Relaxed structures from a DFT study of Cr on Ga's site at the As core of the perfect 60° dislocation in GaAs (F-43m)

They can include metastable forms and reference structures, such as a clean host or a free molecule. Learned potentials proposed many of the starting structures, and made any amorphous part.

The defect in the dipole's cell (As288CrGa287, charge +1, net moment 2 μB), relaxed in r2SCAN:
576
Lattice="18.9511 -19.7375 -0.8986 22.6495 19.7375 0.508 0 0 16.0337" pbc="T T T"
As 24.814 -0.432 -0.233
As 23.017 -3.708 0.017
Ga 18.328 -2.902 0.014
Ga 25.323 -2.867 0.014
Ga 23.184 -6.171 0.146
As 16.087 -3.759 0.126
As 20.644 -16.86 0.206
Ga 23.018 -16.017 0.2
As 23.184 -13.552 0.233
Ga 25.544 -12.753 0.247
As 25.605 -10.265 0.229
Ga 20.929 -9.455 0.226
As 20.878 -6.994 0.173
As 27.961 -6.915 0.204
Ga 16.276 -6.203 0.243
As 30.342 -3.433 0.184
Ga 16.123 -16.048 0.266
As 16.277 -13.595 0.328
Ga 18.579 -12.748 0.267
As 18.627 -10.292 0.275
Ga 27.951 -9.433 0.266
Ga 30.304 -5.99 0.267
Ga 14.081 -9.521 0.391
As 14.034 -7.104 0.406
As 11.786 -10.296 0.515
Ga 11.82 -3.14 0.533
Ga 32.885 -2.74 0.488
Ga 9.513 -6.275 0.629
As 7.205 -7 0.723
As 9.544 -3.852 0.749
As 12.313 -0.739 0.689
As 40.443 -0.443 0.659
As 33.507 -0.318 0.729
Ga 35.92 0.44 0.688
Ga 5.23 -2.84 0.85
As 36.459 2.864 0.834
As 5.846 -0.434 1.025
Ga 8.316 0.345 0.976
Ga 1.215 0.439 1.044
Ga 32.133 3.967 1.002
Ga 34.441 7.035 0.96
As 8.797 2.778 1.129
As 29.897 3.109 1.138
As 32.127 6.356 1.057
Ga 11.292 3.445 1.21
As 11.302 5.998 1.234
Ga 27.565 7.091 1.235
Ga 29.834 10.316 1.161
As 25.315 6.196 1.346
Ga 13.636 6.91 1.31
As 13.655 9.434 1.263
As 27.54 9.517 1.253
Ga 16 10.261 1.339
Ga 22.975 10.277 1.343
As 16.069 12.751 1.346
Ga 25.354 13.595 1.331
As 16.186 2.804 1.42
Ga 25.439 3.749 1.404
As 18.381 6.128 1.395
Ga 20.695 6.968 1.393
As 20.667 9.432 1.368
As 23.046 12.735 1.373
Ga 18.432 13.549 1.39
As 25.553 16.048 1.405
As 23.201 2.862 1.494
Ga 18.513 3.661 1.467
As 18.635 16.014 1.452
Ga 21.013 16.857 1.46
Ga 16.675 0.384 1.594
As 21.343 -0.443 1.739
Ga 23.604 0.423 1.724
As 14.486 -0.731 1.813
As 28.269 -0.357 1.769
As 19.524 -3.725 2.036
Ga 21.796 -2.881 1.989
As 26.606 -3.653 2.061
Ga 28.952 -2.769 2.116
Ga 30.266 0.901 2.059
Ga 19.534 -16.026 2.218
Ga 22.035 -12.732 2.239
As 22.093 -10.267 2.232
Ga 24.421 -9.447 2.224
As 17.427 -7.024 2.249
As 24.391 -6.972 2.164
Ga 19.704 -6.18 2.172
Ga 26.718 -6.133 2.184
Ga 15.014 -3.089 2.227
As 17.201 -16.892 2.256
As 19.708 -13.568 2.263
Ga 15.183 -12.75 2.348
As 29.117 -10.317 2.285
Ga 17.486 -9.472 2.285
As 31.481 -6.889 2.3
As 15.206 -10.319 2.386
Ga 33.861 -6.126 2.446
Ga 10.627 -9.529 2.535
Ga 12.899 -6.402 2.455
As 12.834 -4.015 2.508
As 34.024 -3.641 2.498
As 10.606 -7.127 2.6
Ga 36.464 -2.868 2.562
As 36.979 -0.437 2.681
Ga 39.365 0.412 2.671
Ga 6.092 -6.193 2.752
As 6.191 -3.761 2.845
Ga 8.489 -3.052 2.814
Ga 32.57 0.727 2.776
Ga 35.458 3.783 2.858
As 35.536 6.206 2.943
As 2.332 -0.415 3.02
Ga 4.731 0.433 3.028
As 33.166 3.084 2.975
As 9.122 -0.698 3.069
As 5.205 2.871 3.095
Ga 7.634 3.637 3.136
Ga 30.988 7.111 3.083
As 30.957 9.514 3.143
Ga 28.753 3.903 3.159
As 7.751 6.123 3.155
As 28.711 6.31 3.221
Ga 10.13 6.891 3.221
Ga 12.488 10.316 3.247
As 12.653 2.686 3.272
As 14.869 6.111 3.337
As 24.116 9.456 3.34
Ga 26.399 10.311 3.272
As 26.443 12.749 3.321
As 26.589 2.914 3.414
Ga 14.965 3.624 3.407
As 21.872 6.154 3.402
Ga 17.197 6.958 3.388
Ga 24.154 7.006 3.353
As 17.18 9.436 3.352
Ga 19.511 10.259 3.372
As 19.584 12.725 3.39
Ga 21.917 13.562 3.385
As 22.127 16.02 3.448
Ga 24.469 16.892 3.422
As 19.739 2.848 3.502
Ga 22.02 3.698 3.479
Ga 13.195 0.247 3.614
As 17.853 -0.465 3.698
Ga 20.127 0.402 3.698
Ga 27.036 0.499 3.718
As 24.813 -0.432 3.771
As 23.016 -3.705 4.024
Ga 18.366 -2.889 4.029
Ga 25.322 -2.866 4.02
As 20.647 -16.861 4.211
Ga 23.02 -16.024 4.204
As 23.186 -13.557 4.239
As 25.605 -10.267 4.236
Ga 20.927 -9.454 4.235
As 20.879 -6.994 4.182
As 27.96 -6.917 4.21
Ga 23.183 -6.168 4.152
As 16.166 -3.827 4.22
As 30.341 -3.433 4.192
Ga 16.121 -16.049 4.273
As 16.276 -13.597 4.337
Ga 25.546 -12.757 4.254
Ga 18.577 -12.748 4.275
As 18.625 -10.292 4.285
Ga 27.952 -9.435 4.271
Ga 16.297 -6.259 4.285
Ga 30.304 -5.99 4.273
Ga 14.081 -9.535 4.419
As 14.042 -7.123 4.448
As 11.168 -0.712 4.435
As 11.78 -10.292 4.519
Ga 11.674 -3.084 4.451
Ga 32.885 -2.741 4.496
Ga 9.477 -6.377 4.639
As 7.165 -7.051 4.733
As 40.458 -0.443 4.658
As 33.504 -0.319 4.737
Ga 35.917 0.439 4.695
As 9.479 -3.993 4.764
As 36.457 2.863 4.842
Ga 5.194 -2.852 4.875
Ga 1.238 0.436 5.032
Ga 32.131 3.967 5.011
Ga 34.437 7.038 4.968
As 5.749 -0.436 5.062
Ga 8.165 0.356 5.05
As 8.823 2.764 5.136
As 29.895 3.108 5.147
As 32.124 6.356 5.065
Ga 11.355 3.458 5.244
As 11.312 6.006 5.243
Ga 27.556 7.074 5.244
Ga 29.812 10.278 5.172
Ga 13.649 6.924 5.319
As 13.659 9.445 5.272
As 27.521 9.494 5.262
Ga 16.006 10.27 5.347
Ga 25.345 13.591 5.342
Ga 25.434 3.742 5.411
As 18.4 6.151 5.406
As 25.306 6.187 5.354
Ga 20.708 6.982 5.403
As 20.673 9.442 5.377
Ga 22.978 10.28 5.353
As 23.04 12.737 5.381
As 16.073 12.758 5.354
Ga 18.436 13.554 5.397
As 25.526 16.043 5.419
As 16.244 2.833 5.453
As 23.196 2.86 5.501
Ga 18.548 3.687 5.487
As 18.64 16.018 5.457
Ga 21.02 16.859 5.462
As 14.473 -0.555 5.676
As 21.35 -0.443 5.747
Ga 16.691 0.393 5.688
Ga 23.608 0.423 5.729
As 28.264 -0.356 5.779
Ga 21.809 -2.879 6.005
As 19.54 -3.721 6.056
As 26.604 -3.651 6.069
Ga 28.951 -2.768 6.125
Ga 30.263 0.901 6.07
Ga 19.532 -16.026 6.222
Ga 22.032 -12.73 6.242
As 22.092 -10.265 6.239
Ga 24.419 -9.443 6.229
As 24.389 -6.969 6.172
Ga 19.712 -6.179 6.184
Ga 26.717 -6.13 6.19
Ga 14.95 -2.952 6.154
As 17.2 -16.893 6.262
As 19.706 -13.567 6.27
As 29.118 -10.312 6.292
Ga 17.494 -9.488 6.307
As 17.445 -7.046 6.283
As 31.482 -6.883 6.308
Ga 15.184 -12.759 6.362
As 15.212 -10.33 6.404
Ga 12.881 -6.298 6.445
As 12.771 -3.883 6.444
Ga 33.863 -6.123 6.454
As 34.027 -3.638 6.506
Ga 10.638 -9.529 6.551
As 10.616 -7.128 6.617
Ga 36.468 -2.867 6.569
As 36.982 -0.436 6.685
Ga 39.369 0.41 6.67
Ga 6.081 -6.205 6.761
Ga 8.474 -3.085 6.807
Ga 32.569 0.726 6.785
As 6.174 -3.772 6.86
Ga 35.457 3.782 6.867
As 2.295 -0.415 7.041
As 33.165 3.083 6.984
As 35.535 6.205 6.95
As 9.072 -0.716 7.102
Ga 4.672 0.442 7.062
As 5.203 2.872 7.104
Ga 7.645 3.632 7.135
Ga 30.99 7.112 7.093
Ga 28.752 3.902 7.168
As 7.754 6.122 7.16
As 28.711 6.31 7.231
Ga 10.132 6.897 7.226
As 30.963 9.514 7.153
As 12.66 2.715 7.3
As 14.874 6.125 7.349
Ga 12.489 10.324 7.255
Ga 26.396 10.306 7.283
As 26.434 12.743 7.332
As 26.586 2.914 7.424
Ga 14.985 3.641 7.414
As 21.879 6.161 7.413
Ga 17.204 6.969 7.396
Ga 24.158 7.007 7.364
As 17.182 9.444 7.361
As 24.115 9.456 7.351
Ga 19.513 10.263 7.381
As 19.582 12.728 7.4
Ga 21.913 13.562 7.396
Ga 24.452 16.889 7.439
Ga 13.145 0.26 7.513
As 19.759 2.859 7.519
Ga 22.033 3.706 7.493
As 22.116 16.019 7.46
As 17.919 -0.448 7.727
Ga 20.172 0.415 7.721
Ga 27.029 0.498 7.73
As 24.805 -0.431 7.786
As 23.02 -3.704 8.041
Ga 18.354 -2.881 8.033
Ga 25.324 -2.865 8.033
As 20.639 -16.861 8.216
Ga 23.009 -16.014 8.204
As 23.182 -13.55 8.242
As 25.604 -10.26 8.239
Ga 20.93 -9.454 8.246
As 20.881 -6.992 8.196
As 27.961 -6.91 8.216
Ga 23.185 -6.168 8.165
As 16.123 -3.764 8.16
As 30.342 -3.431 8.2
Ga 16.124 -16.054 8.284
Ga 18.581 -12.753 8.289
Ga 25.541 -12.747 8.252
As 18.63 -10.297 8.306
Ga 27.95 -9.425 8.273
Ga 16.281 -6.208 8.274
Ga 30.306 -5.987 8.282
As 16.28 -13.602 8.35
Ga 14.075 -9.507 8.414
As 14.03 -7.084 8.424
As 11.14 -0.663 8.441
As 11.785 -10.294 8.532
Ga 11.657 -3.034 8.45
Ga 32.888 -2.74 8.504
Ga 9.476 -6.37 8.647
As 7.166 -7.049 8.741
As 40.436 -0.443 8.669
As 33.509 -0.318 8.745
Ga 35.924 0.439 8.703
As 9.479 -3.984 8.769
Ga 5.181 -2.852 8.887
As 36.458 2.864 8.851
Ga 1.202 0.44 9.046
Ga 32.132 3.968 9.02
Ga 34.441 7.036 8.978
As 5.72 -0.434 9.077
Ga 8.144 0.346 9.087
As 8.811 2.76 9.145
As 32.127 6.357 9.074
As 29.896 3.111 9.156
Ga 29.814 10.279 9.18
Ga 11.34 3.466 9.254
As 11.307 6.015 9.251
Ga 13.644 6.934 9.325
Ga 27.557 7.074 9.254
As 13.658 9.452 9.28
As 27.523 9.495 9.271
Ga 25.436 3.743 9.424
As 18.401 6.155 9.414
As 25.308 6.188 9.365
Ga 20.709 6.983 9.413
As 20.672 9.443 9.387
Ga 16.006 10.273 9.357
Ga 22.977 10.28 9.363
As 23.037 12.736 9.393
As 16.072 12.76 9.364
Ga 18.435 13.554 9.408
Ga 25.341 13.589 9.353
As 25.517 16.041 9.431
As 16.244 2.839 9.462
As 23.199 2.861 9.515
Ga 18.547 3.692 9.495
As 18.636 16.017 9.469
Ga 21.014 16.857 9.476
As 14.476 -0.542 9.58
Ga 16.698 0.395 9.676
As 21.343 -0.438 9.783
As 28.268 -0.356 9.785
Ga 23.605 0.423 9.754
Ga 21.798 -2.876 10.015
As 19.523 -3.715 10.063
As 26.607 -3.652 10.08
Ga 14.961 -2.923 10.14
Ga 28.953 -2.768 10.134
Ga 30.267 0.902 10.072
Ga 19.536 -16.03 10.235
As 22.096 -10.268 10.249
Ga 24.423 -9.446 10.238
As 24.393 -6.971 10.182
Ga 19.704 -6.171 10.193
Ga 26.72 -6.131 10.2
As 17.203 -16.896 10.274
As 19.712 -13.573 10.282
Ga 22.037 -12.733 10.253
As 29.112 -10.297 10.295
Ga 17.486 -9.462 10.311
As 17.425 -7.01 10.282
As 31.481 -6.883 10.318
Ga 15.183 -12.747 10.365
As 15.207 -10.312 10.401
Ga 12.886 -6.299 10.44
As 12.788 -3.882 10.414
Ga 33.862 -6.124 10.465
As 34.025 -3.639 10.516
Ga 10.64 -9.526 10.56
As 10.621 -7.124 10.621
Ga 36.465 -2.868 10.581
As 36.981 -0.437 10.698
Ga 39.366 0.408 10.69
Ga 6.086 -6.198 10.768
Ga 8.477 -3.073 10.807
Ga 32.572 0.727 10.792
As 6.176 -3.763 10.869
Ga 35.459 3.784 10.877
As 2.268 -0.412 11.047
As 33.167 3.085 10.993
As 35.537 6.208 10.962
Ga 4.628 0.457 11.056
As 5.181 2.881 11.102
Ga 7.611 3.65 11.123
Ga 30.993 7.115 11.103
As 9.005 -0.69 11.169
Ga 28.755 3.905 11.179
As 7.741 6.136 11.158
As 28.714 6.313 11.241
Ga 10.114 6.921 11.216
As 30.966 9.518 11.162
As 12.639 2.742 11.31
Ga 12.487 10.324 11.264
Ga 26.397 10.309 11.291
As 26.437 12.746 11.342
As 26.591 2.915 11.434
Ga 14.966 3.659 11.409
As 14.869 6.137 11.354
As 21.874 6.157 11.424
Ga 17.202 6.969 11.403
Ga 24.155 7.006 11.374
As 17.181 9.444 11.371
As 24.115 9.456 11.36
Ga 19.512 10.262 11.391
As 19.582 12.727 11.411
Ga 21.913 13.562 11.408
Ga 13.316 0.328 11.494
As 19.746 2.857 11.53
Ga 22.026 3.701 11.504
As 22.116 16.019 11.473
Ga 24.452 16.889 11.454
Ga 20.118 0.412 11.746
Ga 27.04 0.5 11.739
As 17.842 -0.445 11.762
As 24.818 -0.432 11.795
As 23.018 -3.706 12.045
Ga 18.338 -2.873 12.042
Ga 25.324 -2.867 12.041
As 20.643 -16.862 12.232
Ga 23.015 -16.019 12.223
As 20.88 -6.994 12.199
As 27.961 -6.913 12.229
Ga 23.185 -6.169 12.171
As 16.097 -3.727 12.177
As 30.342 -3.432 12.21
As 11.27 -0.73 12.233
Ga 16.124 -16.05 12.29
As 23.185 -13.554 12.257
Ga 25.544 -12.752 12.265
Ga 18.58 -12.749 12.292
As 18.629 -10.292 12.302
As 25.605 -10.264 12.252
Ga 20.931 -9.454 12.252
Ga 27.951 -9.431 12.288
Ga 16.27 -6.182 12.288
Ga 30.305 -5.989 12.292
As 16.279 -13.597 12.352
Ga 14.077 -9.504 12.419
As 14.028 -7.079 12.427
As 11.785 -10.286 12.545
Ga 11.687 -3.13 12.451
Ga 32.886 -2.74 12.514
As 7.176 -7.039 12.748
Ga 9.489 -6.372 12.656
As 40.443 -0.445 12.687
Ga 35.92 0.439 12.713
As 9.484 -3.978 12.765
As 33.506 -0.318 12.754
Ga 5.196 -2.846 12.904
As 36.46 2.863 12.859
Ga 32.135 3.97 13.029
Ga 34.442 7.042 12.988
As 5.669 -0.415 13.062
Ga 1.214 0.439 13.072
Ga 8.045 0.352 13.147
As 8.752 2.772 13.123
As 32.128 6.36 13.084
As 29.898 3.112 13.166
Ga 11.263 3.526 13.241
As 11.28 6.049 13.24
Ga 29.819 10.286 13.188
Ga 13.634 6.92 13.336
Ga 27.56 7.079 13.262
As 13.653 9.442 13.291
As 27.527 9.502 13.279
Ga 25.437 3.745 13.432
As 18.388 6.142 13.424
As 25.31 6.19 13.373
Ga 20.701 6.976 13.424
As 20.669 9.437 13.396
Ga 16 10.264 13.368
Ga 22.977 10.279 13.373
As 23.042 12.735 13.403
As 16.069 12.753 13.374
Ga 18.432 13.55 13.418
Ga 25.347 13.593 13.364
As 25.53 16.044 13.445
As 16.211 2.835 13.457
As 23.2 2.86 13.522
Ga 18.53 3.678 13.508
As 18.635 16.014 13.479
Ga 21.012 16.856 13.489
Ga 16.539 0.388 13.694
As 14.229 -0.45 13.752
As 21.353 -0.445 13.771
As 28.27 -0.356 13.796
Ga 23.611 0.422 13.753
Ga 21.795 -2.883 14.019
As 19.52 -3.721 14.064
As 26.607 -3.653 14.088
Ga 14.908 -2.856 14.142
Ga 28.953 -2.768 14.143
Ga 30.267 0.904 14.087
Ga 19.535 -16.026 14.245
Ga 24.422 -9.447 14.249
As 24.392 -6.972 14.19
Ga 19.705 -6.176 14.195
Ga 26.719 -6.132 14.21
As 17.202 -16.892 14.282
As 19.709 -13.568 14.289
Ga 22.036 -12.732 14.263
As 22.094 -10.267 14.257
As 29.114 -10.309 14.312
Ga 17.488 -9.47 14.311
As 17.429 -7.021 14.275
As 31.48 -6.886 14.327
Ga 15.184 -12.75 14.37
As 15.209 -10.318 14.404
Ga 12.891 -6.322 14.455
Ga 33.86 -6.125 14.473
As 12.783 -3.904 14.452
As 34.024 -3.64 14.524
Ga 10.638 -9.519 14.574
As 10.618 -7.113 14.641
Ga 36.463 -2.867 14.589
Cr 11.838 0.183 14.582
As 36.979 -0.437 14.707
Ga 39.364 0.412 14.699
Ga 6.124 -6.15 14.774
Ga 8.599 -2.923 14.788
Ga 32.572 0.728 14.802
As 6.282 -3.704 14.865
Ga 35.461 3.783 14.884
As 9.337 -0.551 14.992
As 33.169 3.084 15
As 35.538 6.206 14.968
As 2.295 -0.415 15.072
Ga 4.675 0.444 15.104
As 5.195 2.876 15.124
Ga 7.629 3.648 15.142
Ga 30.993 7.118 15.112
As 12.453 2.598 15.229
Ga 28.755 3.907 15.186
As 7.746 6.132 15.179
As 28.715 6.315 15.248
Ga 10.122 6.904 15.249
As 30.966 9.523 15.171
Ga 12.487 10.32 15.276
Ga 26.411 10.329 15.3
As 26.47 12.772 15.347
As 26.591 2.916 15.441
Ga 14.857 3.519 15.394
As 14.816 6.043 15.361
As 21.878 6.158 15.43
Ga 17.16 6.915 15.411
Ga 24.16 7.013 15.381
As 17.161 9.407 15.379
As 24.127 9.465 15.368
Ga 19.496 10.241 15.399
As 19.574 12.712 15.418
Ga 21.908 13.554 15.416
As 19.747 2.849 15.532
Ga 22.026 3.702 15.509
As 22.115 16.014 15.481
Ga 24.453 16.888 15.463
As 17.869 -0.473 15.694
Ga 20.135 0.404 15.722
Ga 27.036 0.5 15.747
